crystal & functional & remark & result \\
\hline
the reaction MoCl4* → MoCl3* + Cl* on Mo(110) & rev-vdW-DF2 & the barrier may be too low, as DFT didn't follow the whole path; it probably has a faster way to split & Mo-Cl distance in the transition state (breaking bond) 3.28 Å; magnitude of the transition state's imaginary frequency (rigid slab) 87 cm-1; net Bader charge on the adsorbate in the transition state -1.75 e; zero-point correction to the forward barrier -0.01 eV \\
reaction MoO2Cl2* + SiH3* → MoO2Cl* + SiH3Cl* on Si-terminated hexagonal MoSi2(10-11) & rev-vdW-DF2 & further bonds break past the saddle & Mo-Cl distance in the transition state (breaking bond) 2.46 Å; Cl-Si distance in the transition state (forming bond) 2.96 Å; magnitude of the transition state's imaginary frequency (rigid slab) 136 cm-1; net Bader charge on the adsorbate in the transition state -2.33 e; zero-point correction to the forward barrier 0.02 eV \\
dissociation of MoO(HCl)NCl* into MoONCl* and HCl* on Mo/N-terminated β-Mo$_{2}$N(001) & rev-vdW-DF2 & - & Mo-Cl distance in the transition state (breaking bond) 3.85 Å; magnitude of the transition state's imaginary frequency (rigid slab) 56 cm-1; net Bader charge on the adsorbate in the transition state -1.26 e; zero-point correction to the forward barrier 0.00 eV \\